crystal; symmetry; theory; mean atomic volume [Å^3/atom]
CoNi7; Fm-3m; TM; 10.5